Simulation summary

r2SCAN+rVV10 predicts that hexagonal BrLa₂Ru₂ (#187) has a heat of formation of -0.78 eV/atom. DFT-r2SCAN gives orthorhombic Au₂CsF₇ (#64) a heat of formation of -1.56 eV/atom. r2SCAN+rVV10 gives orthorhombic F₃Pb (#67) a heat of formation of -2.35 eV/atom. DFT-r2SCAN gives monoclinic As₃Be₆P (#5) a heat of formation of -0.21 eV/atom. DFT-HSE06 gives hexagonal Cu₃S₃Sc (#194) a heat of formation of -0.90 eV/atom. DFT-r2SCAN predicts that tetragonal EuLiOTe (#129) has a heat of formation of -2.09 eV/atom. r2SCAN+D4 predicts that rhombohedral Br₆P₄S₆ (#146) has a heat of formation of -0.29 eV/atom. DFT-r2SCAN gives tetragonal CaCo₂P₂ (#139) (non-spin-polarized) a heat of formation of -0.81 eV/atom. r2SCAN+rVV10 gives rhombohedral Sb₂SeTe₂ (#166) a heat of formation of -0.16 eV/atom. r2SCAN+rVV10 predicts that rhombohedral Cl₄Mg₂Na₃P (#166) has a heat of formation of -1.81 eV/atom. DFT-r2SCAN predicts that hexagonal AlCa₃Na₃P₄ (#186) has a heat of formation of -1.03 eV/atom. DFT-r2SCAN predicts that cubic AgCa₃Ru (#204) has a heat of formation of 0.23 eV/atom. r2SCAN+rVV10 gives MnSnO3(OH) (Cc) a heat of formation of -1.80 eV/atom. DFT-r2SCAN gives K2RuTaO6 (P4/mmm) a heat of formation of -2.15 eV/atom. r2SCAN+rVV10 predicts that TlSe-type InSe₂Tl has a heat of formation of -0.67 eV/atom. DFT-r2SCAN predicts that Ba2SrMoO6 (R-3) has a heat of formation of -2.87 eV/atom.